{"formula": "BiInO3/SrHfO3 heterojunction on a (001) BiInO3 substrate", "xc": "a dielectric-dependent hybrid + SOC", "remark": "this method failed a lab check: barrier for electrons", "conduction band discontinuity ΔEc (positive if higher in SrHfO3) [eV]": 1.879}